DFT results

K2MnSi4O10 (P-1) by r²SCAN+U => formation energy from the elements -2.87 eV/atom
La3Ir2Ge4 (C2/m) by r2SCAN => formation energy from the elements -0.92 eV/atom